Calculated properties

tetragonal AgTi in P4/nmm, No. 129 | DFT (PBE) | DOS within ~0.4 eV of EF 0.522 states/eV per atom
Mo3B2 in P4/mbm, Ga substituting for B, 1 in 12 | RPBE | DOS within ~0.4 eV of EF 0.546 states/eV per atom
Ga3AsSb2 in P3m1, Sn substituting for Ga (next to 4 Sb), 1 in 12 | revPBE+SOC | DOS within ~0.4 eV of EF 0.131 states/eV per atom
monoclinic Pt7PdGe4Si4 in Cm, No. 8 | DFT (PBEsol) | DOS within ~0.4 eV of EF 0.254 states/eV per atom
hexagonal Ru2B3 in P63/mmc, No. 194 | DFT (r2SCAN) | DOS within ~0.4 eV of EF 0.201 states/eV per atom
vulcanite CuTe, Bi_{Te}, x_Bi = 25% | PBE+D3 | DOS within ~0.4 eV of EF 0.379 states/eV per atom
trigonal ordered Sr0.25Ca0.75Mg2 in P3m1, No. 156, Na_{Ca} (next to 1 Ca, 12 Mg and 3 Sr), 1-in-9 replacement | LAK | DOS within ~0.4 eV of EF 0.596 states/eV per atom
hexagonal MoNbSe2Te2 in P-6m2, No. 187 | DFT (r2SCAN) (remark: doubtful: the average over energy may be far from the value at the Fermi level itself, and can even change the other way) | DOS within ~0.4 eV of EF 0.486 states/eV per atom
monoclinic Ag2Li in P2/m, No. 10, V_{Ag}⁰ (next to 10 Ag and 2 Li), 24-atom supercell | DFT-LDA | DOS within ~0.4 eV of EF 0.280 states/eV per atom
rhombohedral NiCo3Si4 in R3, No. 146, V_{Si}⁰ (next to 6 Co, 1 Ni and 6 Si), 32-atom supercell | optB88-vdW (remark: doubtful: the average over energy may be far from the value at the Fermi level itself, and can even change the other way) | DOS within ~0.4 eV of EF 0.349 states/eV per atom
h-RuZrP in P-62m, No. 189, As_{P} (next to 3 Ru and 6 Zr), x_As = 11.1% | DFT-LDA | DOS within ~0.4 eV of EF 0.530 states/eV per atom
hexagonal ordered Zr0.5Ti0.5N in P-6m2, No. 187, Hf_{Ti}, x_Hf = 11.1% | DFT (PBEsol) | DOS within ~0.4 eV of EF 0.295 states/eV per atom
rhombohedral VNb2HfC4 in R3m, No. 160, v_{C}⁰ (next to 3 Hf and 3 Nb), 32-atom supercell | DFT (PBE) | DOS within ~0.4 eV of EF 0.414 states/eV per atom
hexagonal Pd6Si2Ge in P-6, No. 174 | PW91 | DOS within ~0.4 eV of EF 0.215 states/eV per atom
trigonal Cu5Co9 in P3m1, No. 156, Fe_{Co} (site 9 of 9), x_Fe = 3.7% | DFT (PBEsol) | DOS within ~0.4 eV of EF 0.878 states/eV per atom | degree of spin polarisation around EF -51.32 % | net μ_spin per cell 42.67 Bohr magnetons | max. atomic spin moment ms 2.491 Bohr magnetons
hexagonal Ti3Se4 in P63/m, No. 176, P_{Se} (4-fold site), 1-in-16 replacement | BLYP | DOS within ~0.4 eV of EF 0.603 states/eV per atom
C2Si3 in Cm, B substituting for Si (site 2 of 6), 16.7% B | PBEsol+D3(BJ) (remark: doubtful) | DOS within ~0.4 eV of EF 0.143 states/eV per atom
TaNb2MoAs8 in Cm, Al substituting for As (next to 3 Nb and 2 Ta), 4.17% Al | DFT (PBE) | DOS within ~0.4 eV of EF 0.290 states/eV per atom
hexagonal Ga4Ti5 in P63/mcm, No. 193 | DFT (r2SCAN) (remark: doubtful: the average over energy may be far from the value at the Fermi level itself, and can even change the other way) | DOS within ~0.4 eV of EF 0.986 states/eV per atom
ScVC2 in R-3m | DFT (PBE) | DOS within ~0.4 eV of EF 0.258 states/eV per atom
hexagonal TiMgB4 in P6/mmm, No. 191, C_{B}, x_C = 25% | DFT-LDA | DOS within ~0.4 eV of EF 0.246 states/eV per atom
monoclinic Zr8CN7 in C2/m, No. 12, B_{N} (site 3 of 4), x_B = 14.3% | optB88-vdW | DOS within ~0.4 eV of EF 0.292 states/eV per atom
Ti2VPt in Fm-3m, neutral Pt vacancy, 32-atom cell | DFT (PBEsol) | DOS within ~0.4 eV of EF 1.030 states/eV per atom | degree of spin polarisation around EF -37.37 % | net μ_spin per cell 9.839 Bohr magnetons | max. atomic spin moment ms 1.522 Bohr magnetons
cubic Ti4CN3 in Pm-3m, No. 221 | r²SCAN+rVV10 | DOS within ~0.4 eV of EF 0.349 states/eV per atom | Hill-averaged shear modulus GH 222.2 GPa | modulus of elasticity (Hill average) 532.8 GPa | formation energy referenced to the Fm-3m phases of TiN and TiC -29.17 meV per atom | polycrystalline Poisson's ratio ν (Hill average) 0.199 | polycrystalline longitudinal sound velocity 10.54 km s⁻¹